LAK gives orthorhombic Ir<sub>3</sub>Ru<sub>3</sub>Ti<sub>3</sub>Cd<sub>2</sub>Mg (space group No. 44) (remark: doubtful: it includes the strain energy of another functional's geometry) a formation enthalpy of -0.45 eV atom⁻¹.

HSE gives hexagonal Y<sub>4</sub>C<sub>2</sub>SSe (space group No. 187) a formation enthalpy of -1.42 eV atom⁻¹.

HSE predicts that trigonal Ga<sub>3</sub>AlN<sub>2</sub>As<sub>2</sub> (space group No. 156) has a formation enthalpy of -0.17 eV atom⁻¹.

DFT-LDA predicts that trigonal Al<sub>3</sub>InN<sub>3</sub>As (space group No. 156) (remark: doubtful: it includes the strain energy of another functional's geometry) has a formation enthalpy of -0.74 eV atom⁻¹.